Q: What does r²SCAN give for Mg2Pd5Al (Pbam)?
A: The modulus of the aluminum nuclear quadrupole coupling e²Qq/h is 5.00 MHz and the highest NQR transition frequency for Al is 1.49 MHz.

Task: estimate the r²SCAN result for BaNiIr<sub>2</sub> (R-3m, No. 166).
Answer: modulus of the nickel nuclear quadrupole coupling e²Qq/h 7.62 MHz and highest NQR transition frequency for Ni 3.81 MHz

Task: estimate the r²SCAN result for SrNiOS (P4/nmm, No. 129).
Answer: modulus of the nickel nuclear quadrupole coupling e²Qq/h 20.3 MHz, highest NQR transition frequency for Ni 10.2 MHz, V<sub>zz</sub>(O) -2.05 ×10²¹ V/m², O quadrupolar asymmetry parameter η<sub>Q</sub> 0.30, modulus of the oxygen nuclear quadrupole coupling e²Qq/h 1.27 MHz and highest NQR transition frequency for O 0.375 MHz

Task: estimate the r²SCAN+U result for Cs2CuPu3O12 (P-1).
Answer: modulus of the copper nuclear quadrupole coupling e²Qq/h 83.8 MHz and highest NQR transition frequency for Cu 42.0 MHz

Task: estimate the r²SCAN result for ZrNbAlC (P6<sub>3</sub>mc, No. 186).
Answer: modulus of the niobium nuclear quadrupole coupling e²Qq/h 5.29 MHz, highest NQR transition frequency for Nb 0.882 MHz, V<sub>zz</sub>(Al) -4.66 ×10²¹ V/m², Al quadrupolar asymmetry parameter η<sub>Q</sub> 0.00, modulus of the aluminum nuclear quadrupole coupling e²Qq/h 16.5 MHz and highest NQR transition frequency for Al 4.95 MHz

Task: estimate the r²SCAN result for Ti<sub>6</sub>NiGa<sub>2</sub> (P-62m, No. 189).
Answer: modulus of the gallium nuclear quadrupole coupling e²Qq/h 41.9 MHz and highest NQR transition frequency for Ga 21.0 MHz

Task: estimate the r²SCAN result for SrZrN<sub>2</sub> (P4/nmm, No. 129).
Answer: modulus of the zirconium nuclear quadrupole coupling e²Qq/h 5.97 MHz and highest NQR transition frequency for Zr 1.79 MHz

Task: estimate the r²SCAN+rVV10 result for LaTiSb3 (Pbcm).
Answer: modulus of the titanium nuclear quadrupole coupling e²Qq/h 19.6 MHz and highest NQR transition frequency for Ti 4.20 MHz

Q: What does r²SCAN give for Pd<sub>14</sub>CuBi (Amm2, No. 38)?
A: The modulus of the bismuth nuclear quadrupole coupling e²Qq/h is 97.6 MHz and the highest NQR transition frequency for Bi is 16.0 MHz.

Task: estimate the r²SCAN result for SrCu2F8 (I422).
Answer: modulus of the copper nuclear quadrupole coupling e²Qq/h 126 MHz, highest NQR transition frequency for Cu 63.2 MHz, V<sub>zz</sub>(F) 20.7 ×10²¹ V/m² and F quadrupolar asymmetry parameter η<sub>Q</sub> 0.10

Task: estimate the r²SCAN result for Mg<sub>2</sub>Ni<sub>2</sub>In (Immm, No. 71).
Answer: modulus of the nickel nuclear quadrupole coupling e²Qq/h 4.71 MHz, highest NQR transition frequency for Ni 2.40 MHz, V<sub>zz</sub>(In) 21.6 ×10²¹ V/m², In quadrupolar asymmetry parameter η<sub>Q</sub> 0.67, modulus of the indium nuclear quadrupole coupling e²Qq/h 403 MHz and highest NQR transition frequency for In 64.6 MHz

Q: What does r²SCAN give for CaNi<sub>2</sub>Ir<sub>3</sub> (P6/mmm, No. 191)?
A: The modulus of the nickel nuclear quadrupole coupling e²Qq/h is 3.08 MHz and the highest NQR transition frequency for Ni is 1.54 MHz.